Compound & System & Functional & Remark & Hf 4f7/2 core-level binding energy (CLBE, from the surface's pre-adsorption vacuum level, aligned to one measured peak) [eV] \\
\hline
bare monoclinic-phase HfO2 (001) substrate & surface Hf atom (bonded to 6 O; 0.9 Å below the adsorbate-free surface's top heavy atom) beside reacted SiMe3(NHSiMe3) (split into C3H10NSi (on Hf) and C3H9Si (on O)), coverage 0.95 × 10¹⁴ cm⁻² & r²SCAN ΔSCF on r²SCAN+rVV10 geometries & its lab check passed, but had no case like this; the surface is metastable, as it has a lower form; its calibration, in a metal, may not carry over; other products may be lower; less sure for a transition metal in a compound & 21.96 \\